At the PBEsol level, YRh3P (space group I4mm) shows an elastic modulus C33 of 271.9 GPa, an elastic modulus C44 of 55.72 GPa, a Poisson's ratio (Voigt–Reuss–Hill average) of 0.357, an aggregate compressional wave velocity VP of 5.481 km s⁻¹, a transverse wave speed cT in a polycrystalline solid of 2.585 km s⁻¹ and a Debye characteristic temperature from elastic data of 343.5 K. According to PBEsol, Ru4Cu3Al7 (space group P4/mmm) has a B0 of 176 GPa. At the HSE06 level, the (010) face of HfZrW2C4 (space group C2/m, No. 12) (4.7 Å thick film) (remark: doubtful: it includes the strain energy of another functional's geometry) shows a specific surface energy of 3.21 J m-2. At the BEEF-vdW level, the (001) face of TiV3 (space group P4/nmm, No. 129) (12.5 Å thick film) (remark: doubtful: it includes the strain energy of another functional's geometry) shows a specific surface energy of 1.46 J m-2. At the PBEsol level, the (100) face of Na2PtS2 (space group Immm, No. 71) (10.6 Å thick film) shows a work function Φ of 4.28 eV. According to HSE12+SOC, Rh3Al4 (space group R-3m, No. 166) has a N(E) within ~0.2 eV of EF of 0.377 states/eV per atom. At the HSE06 level, Pd2CuAs (space group Fm-3m, No. 225) shows a N(E) within ~0.4 eV of EF of 0.320 states/eV per atom. According to PET-OMat-S (machine-learned potential), a neutral vacant C site (VC) (site 1 of 5) in Hf6TiC5N2 (space group Cm, No. 8) (42 atoms per supercell, pure elements as reference) has an energy of formation of 1.29 eV.